Calculated properties

CoFeVSi in F-43m, #216
functional: DFT-LDA
E_f: -0.5 eV atom⁻¹